Task: estimate the r²SCAN+rVV10 result for InMe3 adsorbed on fluorinated α-Al2O3(0001), with 15.3 bridging F per nm² (0.73 intact molecules per nm²).
Answer: minimum nonbonded In(ads)···F(surf) distance 3.36 Å